DFT results

Compound; Space group; Theory; Result
ordered Ga0.75Al0.25N; P-43m, no. 215; DFT-PBEsol; "lowest ω_opt(Γ) (< 0 if imaginary) 189.1 cm⁻¹; mean electronic dielectric constant ε_∞ 5.526; static refractive index n(0) averaged over directions 2.351; signed birefringence (n_ε − n_ω) 0.000"
B1 In1 N2; P-4m2, no. 115; DFT-PBE; lowest ω_opt(Γ) (< 0 if imaginary) 242.3 cm⁻¹
As1 B1 Ga1 Sb1; P3m1, no. 156; DFT-PBEsol; lowest ω_opt(Γ) (< 0 if imaginary) 31.49 cm⁻¹
Al3 As7 Ga3 In1; Cm, no. 8; PET-OMAD-S (machine-learned potential); lowest ω_opt(Γ) (< 0 if imaginary) 46.29 cm⁻¹